Formula & Space group & Case & Method & Remark & Result \\
\hline
YAl₃N₄ & No. 8 & Sn_{Al}, an ordered alloy, on the 2a site with 4 N neighbours at a mean 1.96 Å & r2SCAN & - & number of unpaired electrons in the +1 charge state 0.0; number of unpaired electrons in the 0 charge state 1; number of unpaired electrons in the -1 charge state 0.0 \\
2H-MoTe2 & P63/mmc & Ru on Mo's site & r2SCAN+rVV10 & the spin is unsure & number of unpaired electrons in the +2 charge state 0.0; number of unpaired electrons in the +1 charge state 1; number of unpaired electrons in the 0 charge state 0.0; m_loc(Ru), q = +1, PAW-sphere projection 0.26 μB \\
ZnInGaO4 & R3m & vanadium (V, which isn't a vacancy) on Zn's site & r2SCAN & - & number of unpaired electrons in the +3 charge state 0.0; number of unpaired electrons in the +2 charge state 1; number of unpaired electrons in the +1 charge state 2; m_loc(V), q = +2, PAW-sphere projection 0.96 μB; m_loc(V), q = +1, PAW-sphere projection 1.83 μB \\
zincblende silicon carbide & - & Pdᵢ & r2SCAN & the spin is unsure; a lower state may be missing & number of unpaired electrons in the +2 charge state 0.0; number of unpaired electrons in the +1 charge state 1; number of unpaired electrons in the 0 charge state 0.0; m_loc(Pd), q = +1, PAW-sphere projection 0.14 μB \\
zinc-blende ZnSe & F-43m & interstitial Co & r2SCAN & a lower state may be missing & number of unpaired electrons in the +2 charge state 3; number of unpaired electrons in the +1 charge state 2; m_loc(Co), q = +2, PAW-sphere projection 2.34 μB; m_loc(Co), q = +1, PAW-sphere projection 1.88 μB \\
CuAu-I Ga₀.₅Al₀.₅As & - & Mo_{Al}, an ordered alloy & r2SCAN & the spin is unsure & number of unpaired electrons in the +1 charge state 2; number of unpaired electrons in the -1 charge state 0.0; m_loc(Mo), q = +1, PAW-sphere projection 1.71 μB \\
cristobalite-like germanium diselenide & No. 122 & As_{Se} & r2SCAN+rVV10 & - & number of unpaired electrons in the +1 charge state 0.0; number of unpaired electrons in the 0 charge state 1; number of unpaired electrons in the -1 charge state 0.0; m_loc(As), q = 0, PAW-sphere projection 0.37 μB \\
PZT 50/50 & No. 160 & Ruᵢ & r2SCAN & the spin is unsure; a lower state may be missing & number of unpaired electrons in the +5 charge state 3; number of unpaired electrons in the +4 charge state 2; number of unpaired electrons in the +2 charge state 0.0; number of unpaired electrons in the +1 charge state 1; number of unpaired electrons in the 0 charge state 0.0 \\
magnesia & No. 225 & S_{O} & r2SCAN & - & number of unpaired electrons in the +1 charge state 1; number of unpaired electrons in the 0 charge state 0.0 \\
zinc-blende AlAs & F-43m & Ir on Al's site & r2SCAN & the spin is unsure & number of unpaired electrons in the +2 charge state 0.0; number of unpaired electrons in the +1 charge state 1 \\
ferroelectric LN & No. 161 & Mg_{Li} & r2SCAN & - & number of unpaired electrons in the +1 charge state 0.0; number of unpaired electrons in the 0 charge state 1 \\
In3AlAs4 & P-43m & C on In's site, an ordered alloy & r2SCAN+rVV10 & - & number of unpaired electrons in the +1 charge state 0.0; number of unpaired electrons in the 0 charge state 1; m_loc(C), q = 0, PAW-sphere projection 0.12 μB \\
ferroelectric orthorhombic zirconium dioxide & - & Ir_{Zr} & r2SCAN & the spin is unsure & number of unpaired electrons in the +3 charge state 2; number of unpaired electrons in the +2 charge state 3; number of unpaired electrons in the +1 charge state 2; number of unpaired electrons in the 0 charge state 1; number of unpaired electrons in the -1 charge state 0.0; number of unpaired electrons in the -3 charge state 0.0 \\
Al₇BN₈ & No. 8 & Mg_{Al}, an ordered alloy, on the 4b site with 4 N neighbours at a mean 1.90 Å & r2SCAN & a lower state may be missing & number of unpaired electrons in the -1 charge state 0.0 \\
B-niobium(V) oxide & No. 15 & C_{Nb} & r2SCAN & the spin is unsure & number of unpaired electrons in the +3 charge state 2; number of unpaired electrons in the -1 charge state 0.0; m_loc(C), q = +3, PAW-sphere projection 0.00 μB \\
beta-Ga2O3 & C2/m & interstitial As & r2SCAN & the spin is unsure; a lower state may be missing & number of unpaired electrons in the +5 charge state 0.0; number of unpaired electrons in the +3 charge state 0.0; number of unpaired electrons in the +1 charge state 0.0; number of unpaired electrons in the 0 charge state 1; number of unpaired electrons in the -1 charge state 0.0 \\
cubic scandia & - & Bᵢ & r2SCAN & the spin is unsure; a lower state may be missing & number of unpaired electrons in the +3 charge state 0.0; number of unpaired electrons in the +1 charge state 0.0; number of unpaired electrons in the 0 charge state 1; number of unpaired electrons in the -1 charge state 0.0; m_loc(B), q = 0, PAW-sphere projection 0.18 μB \\
A-lanthana & - & Re_{La} & r2SCAN & the spin is unsure & number of unpaired electrons in the +4 charge state 0.0; number of unpaired electrons in the +3 charge state 1; number of unpaired electrons in the +2 charge state 2; number of unpaired electrons in the 0 charge state 2; number of unpaired electrons in the -1 charge state 3; number of unpaired electrons in the -2 charge state 2 \\
3R-MoS2 & R3m & La on Mo's site & r2SCAN+rVV10 & the spin is unsure & number of unpaired electrons in the -2 charge state 1; number of unpaired electrons in the -3 charge state 0.0; m_loc(La), q = -2, PAW-sphere projection 0.05 μB \\
HfSiO4 & I41/amd & B on O's site & r2SCAN & the spin is unsure & number of unpaired electrons in the +5 charge state 0.0; number of unpaired electrons in the +3 charge state 0.0; number of unpaired electrons in the +2 charge state 1; number of unpaired electrons in the +1 charge state 0.0; number of unpaired electrons in the 0 charge state 1; number of unpaired electrons in the -1 charge state 2 \\
ordered In₀.₁₂₅Al₀.₈₇₅N & No. 8 & Sb_{Al}, an ordered alloy, on the 2a site with 4 N neighbours at a mean 1.91 Å & r2SCAN & - & number of unpaired electrons in the +2 charge state 0.0; number of unpaired electrons in the +1 charge state 1; number of unpaired electrons in the 0 charge state 0.0; number of unpaired electrons in the -1 charge state 1; m_loc(Sb), q = +1, PAW-sphere projection 0.15 μB; m_loc(Sb), q = -1, PAW-sphere projection 0.23 μB \\
γ-indium monoselenide & - & Sb_{Se}, on the 3a site with 3 In neighbours at a mean 2.65 Å & r2SCAN+rVV10 & - & number of unpaired electrons in the 0 charge state 1; number of unpaired electrons in the -1 charge state 0.0; m_loc(Sb), q = 0, PAW-sphere projection 0.11 μB \\
alpha-silicon nitride & - & Br_{N}, on the 6c site with 3 Si neighbours at a mean 1.73 Å & r2SCAN & - & number of unpaired electrons in the +2 charge state 0.0; number of unpaired electrons in the 0 charge state 0.0; number of unpaired electrons in the -1 charge state 1; number of unpaired electrons in the -2 charge state 0.0; number of unpaired electrons in the -3 charge state 1; m_loc(Br), q = -1, PAW-sphere projection 0.04 μB \\
w-aluminum nitride & - & La_{Al} & r2SCAN & - & number of unpaired electrons in the +1 charge state 1; number of unpaired electrons in the 0 charge state 0.0 \\
ferroelectric lithium tantalate & No. 161 & Moᵢ & r2SCAN & the spin is unsure; a lower state may be missing; the guest may have taken a host atom's site & number of unpaired electrons in the +6 charge state 0.0; number of unpaired electrons in the +5 charge state 1; number of unpaired electrons in the +4 charge state 2; number of unpaired electrons in the +3 charge state 3; number of unpaired electrons in the +2 charge state 2; m_loc(Mo), q = +5, PAW-sphere projection 0.83 μB \\
α-aluminum oxide & No. 167 & Cl_{O} & r2SCAN & - & number of unpaired electrons in the +1 charge state 0.0; number of unpaired electrons in the 0 charge state 1 \\
h-boron nitride & No. 194 & Ce_{B} & r2SCAN+rVV10 & the spin is unsure & number of unpaired electrons in the +1 charge state 0.0; number of unpaired electrons in the 0 charge state 1; number of unpaired electrons in the -1 charge state 2; m_loc(Ce), q = 0, PAW-sphere projection 0.92 μB; m_loc(Ce), q = -1, PAW-sphere projection 1.14 μB \\
ordered Ge₀.₂₅Si₀.₇₅ & No. 115 & Mo_{Ge}, an ordered alloy & r2SCAN & the spin is unsure & number of unpaired electrons in the 0 charge state 2; number of unpaired electrons in the -1 charge state 1; m_loc(Mo), q = 0, PAW-sphere projection 1.64 μB; m_loc(Mo), q = -1, PAW-sphere projection 0.90 μB \\
α-GeTe & R3m & W on Ge's site & r2SCAN+rVV10 & the spin is unsure & number of unpaired electrons in the +1 charge state 3 \\
α-aluminium fluoride & No. 167 & Nᵢ & r2SCAN & the spin is unsure; a lower state may be missing & number of unpaired electrons in the +1 charge state 2; number of unpaired electrons in the 0 charge state 1; number of unpaired electrons in the -1 charge state 0.0; m_loc(N), q = +1, PAW-sphere projection 1.33 μB; m_loc(N), q = 0, PAW-sphere projection 0.60 μB \\
zincblende Ge₀.₅Si₀.₅ & - & W_{Si} & r2SCAN & the spin is unsure & number of unpaired electrons in the 0 charge state 2; m_loc(W), q = 0, PAW-sphere projection 1.66 μB \\
wurtzite cadmium sulphide & - & Fe_{Cd} & r2SCAN+rVV10 & - & number of unpaired electrons in the +1 charge state 5; number of unpaired electrons in the 0 charge state 4; m_loc(Fe), q = +1, PAW-sphere projection 3.75 μB; m_loc(Fe), q = 0, PAW-sphere projection 3.44 μB \\